## Sc2RuPd (P4/mmm)
GGA-PBEsol results
remark: doubtful
average electron speed at the Fermi level: 4.955 10⁵ m/s

## BaAlZn2 (Fm-3m)
r²SCAN results
average electron speed at the Fermi level: 9.368 10⁵ m/s
polarization-averaged intraband plasma energy: 6.086 eV
orientationally averaged ρλ figure of merit: 12.22 10⁻¹⁶ Ω m²

## Li2AgZn (P4/mmm), at 6 GPa
GGA-PBEsol results
remark: doubtful
average electron speed at the Fermi level: 8.975 10⁵ m/s

## PdCd (Pm-3m)
HSEsol results
remark: doubtful
average electron speed at the Fermi level: 9.076 10⁵ m/s